{"formula": "Al4As3Sb", "sg": "Cm", "case": "(010) surface, 10.3 Å film", "xc": "MACE-MPA-0+D3(BJ) (machine-learned potential)", "surface energy [J/m2]": 0.8}
{"formula": "AuCuSn8", "sg": "C222", "case": "(010) surface, 5.8 Å film", "xc": "r2SCAN", "remark": "doubtful: it includes the strain energy of another functional's geometry", "surface energy [J/m2]": 0.3}
{"formula": "FeZr2", "sg": "I4/mcm", "case": "(101) face, 6.3 Å thick layer", "xc": "SevenNet-0 (machine-learned potential)", "surface energy [J/m2]": 1.6}
{"formula": "AlInO4Zn", "sg": "R3m", "case": "(11-20) face, 8.2 Å thick layer", "xc": "PBE+D3", "remark": "doubtful: it includes the strain energy of another functional's geometry", "surface energy [J/m2]": 1.3}
{"formula": "TaSiC2", "sg": "P3m1", "case": "(11-20) surface, 9.7 Å film", "xc": "SevenNet-l3i5 (machine-learned potential)", "surface energy [J/m2]": 1.6}
{"formula": "AlGeY", "sg": "Cmcm", "case": "(100) face, 8.1 Å thick layer", "xc": "r2SCAN", "remark": "doubtful: it includes the strain energy of another functional's geometry", "surface energy [J/m2]": 1.2}
{"formula": "C2MoSi", "sg": "R3m", "case": "(11-20) face, 4.7 Å thick layer", "xc": "PBE", "surface energy [J/m2]": 1.8}
{"formula": "N2SiZn", "sg": "P3m1", "case": "(11-20) face, 9.1 Å thick layer", "xc": "LDA", "surface energy [J/m2]": 1.6}